According to DFT (r2SCAN), ScYAl2O6 (Imm2) has a lowest zone-center optical phonon frequency (negative if imaginary) of -70.61 cm-1, a mean clamped-ion dielectric constant of 4.048 and an orientationally averaged refractive index in the long-wavelength limit of 2.012.

At the r2SCAN+rVV10 level, SrTiNi2Sb2 (No. 160) shows a calculated energy band gap of 0.00 eV.

At the SevenNet-l3i5 (machine-learned potential) level, FeCoNi2B4 (No. 6) shows a lowest zone-center optical phonon frequency (negative if imaginary) of 128.5 cm-1.

According to SevenNet-0+D3(BJ) (machine-learned potential), Cs3K3O2Br2 (Fmmm) has a formation enthalpy of -1.48 eV per atom.